Calculated properties

Q: What does LDA give for the (110) surface of PtSe (P42/m) (11.9 Å film)?
A: The theoretical electronic band gap is 0.00 eV.

Q: What does r2SCAN give for Cs2Po5 (C2/m, No. 12)?
A: The enthalpy of formation is -0.62 eV per atom.

Task: estimate the r²SCAN+rVV10 result for a neutral missing B atom in Fe2YBSi (I4mm, No. 107) (25-atom cell, from the pure elements) (remark: doubtful: it includes the strain energy of another functional's geometry).
Answer: defect formation enthalpy ΔHf 2.15 eV

Q: What does MACE-MPA-0+D3(BJ) (machine-learned potential) give for Cd2Mg2Te3S (Cm, No. 8)?
A: The enthalpy of formation is -0.69 eV per atom.